Computed values

According to r2SCAN meta-GGA, a hydrogen interstitial defect (H<sub>i</sub>) in NiCo<sub>2</sub> (space group No. 62) has a binding energy of one added H atom of -0.23 eV, a volume that one added H atom takes up of 2.2 Å³ and a change of the cell's net moment with one H atom added of -0.50 μB.